Simulation summary

La3Ni2In3 (P-62m) by r2SCAN -> Ni quadrupolar coupling magnitude 26.1 MHz, highest pure quadrupole resonance frequency of nickel 13.0 MHz, principal component of the electric field gradient at the indium site -10.3 ×10²¹ V/m², In-site field-gradient asymmetry parameter 0.46, In quadrupolar coupling magnitude 191 MHz, highest pure quadrupole resonance frequency of indium 31.3 MHz